compound & symmetry & theory & V/N [Å^3/atom] \\
\hline
Fr$_2$MnF$_5$ & Cmc2$_1$ & r²SCAN+U+rVV10 & 22.2 \\